Computed values

compound; symmetry; functional; effective mass of electrons [m₀]
rhombohedral PbGe4SiN8; R3m, No. 160; DFT (r2SCAN); 0.29